- Pt₇Cu (No. 225): r²SCAN density of states within about 0.2 eV of the Fermi energy 1.172 states/eV per atom
- In₂Al₂P₃N (No. 25): EV93 computed minimum vertical band gap 0.890 eV
- ε-Cu3Sn (Pmmn), +1.5% shear strain between [010] and [100]: PBEsol density of states within about 0.2 eV of the Fermi energy 0.266 states/eV per atom, strain-induced change in total energy 0.640 meV atom⁻¹, shear stress τ 0.962 GPa
- VPd₇ (No. 139), +1% [110] uniaxial strain: HSE06 computed band-gap energy 0.0 eV